Computed values

According to optB88-vdW//rev-vdW-DF2, the loss of one H atom from adsorbed CH2C(O)CHC(CH2)O to the Ru(0001) surface, leaving CH2C(O)CHC(CH)O* and H*, at an oxygen precoverage of 3.9 atoms per nm² (1.02 nm² cell) (remark: the same calculation in rev-vdW-DF2 missed its lab check on clean surfaces' barriers; the layer rearranges into a higher form than its reference, and a lower one may exist) has an intrinsic activation energy of the surface step, from the adsorbed reactant of 1.44 eV, an Ea of the reverse step, with the products adsorbed apart as the reference of 0.28 eV and a TS energy shift, covered minus clean surface, gas-referenced of 0.79 eV.
According to RPBE//rev-vdW-DF2, the H-transfer step from adsorbed CHCH2CHC to the Rh(211) surface, CHCH2CHC* → CCH2CHC* + H* has an intrinsic activation energy of the surface step, from the adsorbed reactant of 0.52 eV.
At the optB88-vdW//rev-vdW-DF2 level, the reaction MoO(Cp)* → Mo(Cp)* + O* on Mo(321) (remark: the same calculation in rev-vdW-DF2 missed its lab check) shows an intrinsic activation energy of the surface step, from the adsorbed reactant of 0.51 eV.
According to rev-vdW-DF2, the reaction cyclo[C(CH2CH3)(O)CHCHCHCH]* → cyclo[C(CH2CH3)(O)CHCCHCH]* + H* on Ir(211) (remark: this method missed its lab check) has an intrinsic activation energy of the surface step, from the adsorbed reactant of 0.98 eV.
At the RPBE//rev-vdW-DF2 level, the MoO(NH)Cl2(ad) → MoO(HCl)NCl(ad) step on the Mo/N termination of β-Mo2N(001) (remark: the top lies below the separated reactants or products) shows an intrinsic activation energy of the surface step, from the adsorbed reactant of 1.95 eV.
According to r2SCAN+rVV10//rev-vdW-DF2, the splitting of surface-bound SiHCl2 into surface-bound SiCl2 and one hydrogen adatom on the molybdenum/silicon-terminated (110) face of tetragonal MoSi2 (remark: the same calculation in rev-vdW-DF2 missed its lab check) has an intrinsic activation energy of the surface step, from the adsorbed reactant of 0.26 eV.
According to RPBE//rev-vdW-DF2, SiBr2I(ads) → SiBrI(ads) + Br(ads) on Si-terminated C54-phase TiSi2(111) has an intrinsic activation energy of the surface step, from the adsorbed reactant of 0.11 eV.